DFT results

Task: estimate the transition-state theory on optB88-vdW//r²SCAN+rVV10 result for the reaction [C2H5O]* + HfCl4 → Cl* + [C2H5O]HfCl3 at a full inhibitor layer of ethanol (bound by EtOH → C2H5O* + ½ H2; 5.4 per nm²) on bare Co(0001) slab (1.47 nm² cell, gas at 10 Pa) (remark: not checked against measurements; a lower path may exist; from a constrained structure, not a true saddle; the top may be a constrained point on the way into the layer; with estimated vibrations).
Answer: log10 of net reaction events per site per second at 150 °C, disregarding competing reactions -5.0, log10 of net reaction events per site per second at 250 °C, disregarding competing reactions -4.0 and log10 of net reaction events per site per second at 350 °C, disregarding competing reactions -3.2

Task: estimate the ωB97M-V//ωB97X-D3(BJ) result for gaseous GaOBr (name: bromooxogallium).
Answer: Ga(4s) character of the attached electron's orbital at the anion's equilibrium geometry 34 %, O(2p) character of the attached electron's orbital at the anion's equilibrium geometry 28 %, Br(4p) character of the attached electron's orbital at the anion's equilibrium geometry 17 %, Ga(4p) character of the attached electron's orbital at the anion's equilibrium geometry 13 %, weight of the relaxed anion's excess-electron orbital outside the span of the occupied free-atom shells 7 % and r_rms of the extra electron's orbital in the relaxed anion 2.1 Å

Task: estimate the RPBE on r²SCAN+rVV10 geometries result for single Al atom on unsupported graphene with a six-carbon pore, one hexagon in size, whose 6 pore-edge atoms are substituted by O (remark: the same calculation in r2SCAN+rVV10 missed its lab check).
Answer: binding energy at the most stable site, relative to the free atom (positive = bound) 0.44 eV and lowest-energy-site energy with respect to an adatom on the pristine monolayer 0.21 eV

Task: estimate the B2GP-PLYP-D3(BJ)//ωB97X-D3(BJ) result for the gas-phase dissociative electron attachment e⁻ + SiCl3(OtBu) → SiCl3⁻ + OtBu (remark: not checked against measurements).
Answer: minimum energy thermochemically required for the reaction at 0 K 2.28 eV

Task: estimate the ωB97M-V//ωB97X-D3(BJ) result for the gas-phase dissociation CCl2Br2⁻ → CClBr2⁻ + Cl (remark: not checked against measurements).
Answer: reaction energy for dissociation at 0 K 2.17 eV

Task: estimate the ωB97M-V//ωB97X-D3(BJ) result for the gas-phase electron-impact dissociative ionization SnH2Cl + e⁻ → SnH2⁺ (weakly bound complex) + Cl + 2e⁻ (remark: not checked against measurements).
Answer: minimum energy thermochemically required for the reaction at 0 K 10.57 eV

Q: What does r²SCAN+rVV10 give for a bilayer of α-In2Se3-type Ga2Se3 (fourfold side down) sliding from AbBcA BcCaB to AbBcA CaAbC stacking (sites lettered from the bottom, anions in capitals) (remark: not checked against measurements; rough, as the fitted sliding curve is poor; the shear stress is rough)?
A: The peak interlayer shear stress (out of AbBcA BcCaB stacking) is 323 MPa.

Q: What does r2SCAN give for Al-site Co at the (111) ISF in cubic Al (Fm-3m) (remark: not checked against measurements; the reference site may not be converged)?
A: The segregation energy at the site closest to the fault plane (negative = bound) is 0.087 eV and the ΔE_seg (most favorable site near the fault, negative = segregation favored) is -0.058 eV.

Q: What does transition-state theory on HSE06-D3(BJ)//r²SCAN+rVV10 give for the reaction MoCl5 → MoCl4* + Cl* at a full inhibitor layer of hexafluoroacetylacetone (enol) (bound by Hhfac + OH* → C5HO2F6* + H2O; 2.7 per nm²) on amorphous Al2O3 with 7.2 OH per nm² (1.11 nm² cell, gas at 10 Pa) (remark: not checked against measurements; a product has no bond to the surface, and might desorb; a surface atom is drawn up, over an unknown barrier; an unconfirmed saddle; one patch of a glass that a learned potential made; other bonds change too; the product can fall back, so it assumes a further step that takes 1 s; the slab has a lower form; with estimated vibrations)?
A: The log10 of net reaction events per site per second at 250 °C, disregarding competing reactions is -19.1, the log10 of net reaction events per site per second at 400 °C, disregarding competing reactions is -15.4 and the log10 of net reaction events per site per second at 550 °C, disregarding competing reactions is -13.5.

Q: What does r²SCAN + spin-orbit coupling give for Zr2TlC (P63/mmc) (r2SCAN structure)?
A: The product of bulk resistivity and electron mean free path for current along a, with constant mean free path is 16.0 ×10⁻¹⁶ Ω m², the ρ₀λ product along c (constant mean free path approximation) is 84.5 ×10⁻¹⁶ Ω m² and the ρλ (constant λ, from direction-averaged σ) is 21.9 ×10⁻¹⁶ Ω m².

Task: estimate the HSE06//r²SCAN+rVV10 result for a rearranged form of fluorinated rutile TiO2(110), with terminal F and bridging F, after adsorbing 7.0 HF per nm² (1.15 nm² cell) (remark: a rebuilt layer, which a real surface needn't reach; sensitive to the slab's thickness).
Answer: valence-band maximum (VBM) of the upper half-slab on the absolute vacuum scale -9.66 eV and conduction band edge of the slab's upper half on the absolute (vacuum) scale -5.26 eV

Q: What does rev-vdW-DF2 on r²SCAN+rVV10 geometries give for the reaction Si-N + HF → Si-F + H-N of one molecule with one Si-N bond in amorphous SiOCN with 11% H (modelled as Si40O40N18C10H14) (at one 1.72 Å bond picked as typical, with the attacked Si bonded to 2 O and 2 N, and the leaving N to 3 Si at angles of 118° and 118° to the bond) (remark: barely checked against measurements; the glass is a bond-switching model; other bonds change too; probably about 0.2 eV too low, to judge by coupled cluster on molecules; the highest of 2 saddles; the attacked bond doesn't fully break)?
A: The saddle-point energy (isolated molecule + pristine glass taken as zero) is 1.20 eV and the reaction barrier measured from the molecule's most stable state beside the bond is 1.38 eV.

Task: estimate the r²SCAN+rVV10//rev-vdW-DF2 result for the reaction cyclo[CH(SiCl)CHCHCHCH]* → cyclo[CH(Si)CHCHCHCH]* + Cl* on Si-terminated ZrSi2(021) (axes c < a < b) (remark: the same calculation in rev-vdW-DF2 missed its lab check).
Answer: forward barrier Ea,fwd, referenced to the adsorbed reactant 0.57 eV

Task: estimate the LAK with a full core hole on r²SCAN geometries result for an O atom (neighbours In at 2.09 Å (which has 5 O), In at 2.15 Å (6 O), Ga at 2.16 Å (5 O), In at 2.38 Å (6 O)) in amorphous InGaO_x (In/Ga = 3/1) (defect-free, quenched sample 4, 1 eV broadening, energy scale calibrated to ZnO's measured peak) (remark: such values missed their lab check; a learned potential made the glass).
Answer: O K-edge absorption onset at a cross section of 0.25 Mb 531.40 eV, spectral centroid Ec of the oxygen K-edge absorption in the range 528 to 548 eV 538.19 eV, 1st peak energy in O K-XANES (of 2 peaks) 533.1 eV and energy of the 2nd of 2 peaks in the O K-edge XANES 537.0 eV

Q: What does r²SCAN+rVV10 give for tetragonal (P42/nmc) HfO2:Sr with Sr at a cation-site fraction of 3.12% and compensating V_O at an O-site fraction of 1.56% (clamped to the polar phase's (111) plane at +3% biaxial strain, in its own lowest orientation, one quasi-random Hf31SrO63 cell) (remark: the tetragonal cell is distorted, and is tetragonal only on average)?
A: The mean Sr charge state from Bader partitioning, positive for electron loss is 1.60 e, the mean Hf charge state from Bader partitioning, positive for electron loss is 2.73 e and the mean O charge state from Bader partitioning, positive for electron loss is -1.37 e.

Q: What does LC-ωPBE-D3(BJ)/SMD//B3LYP-D4 give for water-induced Si–Si bond scission in the Si(SiH3)2(OH)-SiH3 cluster model of silicon in aqueous solution (no further explicit waters, etchant at 1 mol/L, direct path with no adduct) (remark: this method missed its lab check; the change with temperature is unreliable)?
A: The log₁₀(k_TST/s⁻¹) per bond (pure H₂O, 80 °C) is -11.9 and the log₁₀(k_TST/s⁻¹) per bond (pure H₂O, 160 °C) is -8.2.

Q: What does rev-vdW-DF2 give for SiH3 adsorbed on Si-terminated tetragonal MoSi2(112) precovered with 4.0 N(CH3)2 per nm² (1.24 nm² cell) (remark: this method missed its lab check on clean surfaces; an adsorbed state may be short-lived)?
A: The formation energy referenced to gas-phase SiH4 and H2 is -0.30 eV and the ΔE_ads relative to the clean surface (positive = weaker adsorption) is 0.49 eV.

Q: What does RPBE//rev-vdW-DF2 give for NH3 on CoSi2(110) with mixed Co/Si termination (1.21 nm² cell) (remark: not checked against measurements; at best metastable in rev-vdW-DF2; the program warned about an electronic state)?
A: The average binding energy per adsorbate at 6.6 per nm², with negative meaning bound is 0.07 eV.

Task: estimate the B2GP-PLYP-D3(BJ)//ωB97X-D3(BJ) result for gaseous Mo(NMe2) (name: (dimethylamido)molybdenum) (remark: not checked against measurements).
Answer: adiabatic ionization potential 6.14 eV and EA_v 0.45 eV

Task: estimate the r²SCAN+rVV10 result for an N atom (bonded to 2 C and Si, and to Zn of the surface; one of 2 alike) of intact adsorbed SiMe2(NMe2)2 on bare a-InGaZnO4 surface (coverage 0.86 per nm²) (remark: one small patch, and a learned potential made the glass).
Answer: internuclear distance of the nitrogen-carbon bond 1.49 Å, internuclear distance of the nitrogen-silicon bond 1.79 Å, adsorbate–surface N–Zn bond length 2.21 Å and vertical distance above the highest heavy atom of the adsorbate-free surface 1.0 Å

Q: What does r²SCAN+rVV10 give for α-PbO2-type TiO2 with 2 In for Ti and 2 Sb for Ti in 8 formula units (lowest arrangement found, stress-free, space group C2/c) (remark: not checked against measurements; the α-PbO2-type cell's phonons weren't tested)?
A: The average bond length dav of In is 2.159 Å, the effective coordination number (ECoN) of In is 5.8, the average bond length dav of Ti is 1.948 Å, the effective coordination number (ECoN) of Ti is 5.7, the average bond length dav of Sb is 1.987 Å and the effective coordination number (ECoN) of Sb is 6.

Task: estimate the RPBE result for Ir self-diffusion along the Σ7 (321)[-111] symmetric tilt grain boundary in fcc Ir (remark: the same calculation in r2SCAN missed its lab check).
Answer: activation energy for Ir vacancy migration along [-111] 0.60 eV, activation energy for Ir vacancy migration along [1-45] 1.18 eV, Em of the Ir self-interstitial along [-111] 1.21 eV and Em of the Ir self-interstitial along [1-45] 1.56 eV

Task: estimate the PBE0-D3(BJ)/SMD//B3LYP-D4 result for HF2⁻-induced rupture of the Si–H bond of Si(OH)F2-H in aqueous media (3 further explicit waters, etchant at 1 mol/L, associative path) (remark: this method missed its lab check).
Answer: ΔG of the reactant complex vs. separated reactants (25 °C) 10.3 kJ mol⁻¹, G(first intermediate, adduct) − G(separated reactants) at 25 °C -5.5 kJ mol⁻¹, ΔG(separated reactants → TS2) for Si–F bond formation with transfer of H at 25 °C 35.5 kJ mol⁻¹, relative free energy at 25 °C of the adduct formed as the second intermediate, with the sum of the isolated reactants set to zero 32.9 kJ mol⁻¹, Gibbs energy of the third transition state relative to the separated reactants (Si-H breaks and H transfer, 25 °C) 40.3 kJ/mol and ΔGPC relative to isolated reactants (T = 25 °C) -95.9 kJ mol⁻¹

Task: estimate the r2SCAN result for a free-standing 0.18 nm thick (100) film of Cu (Fm-3m) (1 atomic layer, 300 K, current along [001]) (remark: not checked against measurements).
Answer: Sharvin conductance per unit width with EF shifted by -0.2 eV 3.08 G₀/nm, Sharvin conductance per unit width with EF shifted by -0.1 eV 3.12 G₀/nm, Sharvin conductance per unit width with EF shifted by +0.1 eV 3.21 G₀/nm and Sharvin conductance per unit width with EF shifted by +0.2 eV 3.26 G₀/nm